{"formula": "cyclo[C(C(CH3)2)CHCHC(CH3)CHCH](ads) + O(ads) → cyclo[C(C(CH2)(CH3))CHCHC(CH3)CHCH](ads) + OH(ads) on Ru(10-11)", "xc": "rev-vdW-DF2", "transition-state C–H bond length for the bond being broken [Å]": 1.39, "length of the forming H-O bond in the transition state [Å]": 1.34, "TS imaginary mode frequency with a frozen slab (absolute value) [cm^-1]": 1424, "total net Bader charge of the adsorbed species in the TS geometry [e]": -1.19, "ΔZPE‡ (forward) [eV]": -0.15}